crystal & space group & system & theory & calculated gap between filled and empty levels [eV] & net spin moment of the cell [μB] & largest spin moment on one atom [μB] \\
\hline
dizinc titanate & P4$_3$22 & Mo incorporated on the Ti sublattice, 1 out of 4 & HSE06 & 1.914 & 2 & 1.669 \\